RPBE//rev-vdW-DF2 gives the reaction AlH3(N(CH3)3)* → AlH3* + N(CH3)3* on Mo(110) precovered with 10.7 F per nm² (1.12 nm² cell) (remark: the layer has a lower arrangement that the search missed; the barrier may be too high, as the path starts above the reactants' lowest state; the layer rearranges into a higher form than its reference, and a lower one may exist; the clean surface was searched harder than the layer; only an estimate, as no saddle converged) a ΔEa,app (covered − clean), with gas-phase reference states of 0.70 eV.

r2SCAN+rVV10//rev-vdW-DF2 predicts that the reaction Ru(CH2CHCHCH2)(PhEt)* → Ru(CH2CHCHCH2)* + PhEt* on Ru(0001) precovered with 0.6 PhEt per nm² (1.59 nm² cell, PhEt: ethylbenzene) (remark: the same calculation in rev-vdW-DF2 missed its lab check on clean surfaces' barriers; the clean surface was searched harder than the layer) has a ΔEa,app (covered − clean), with gas-phase reference states of 0.77 eV.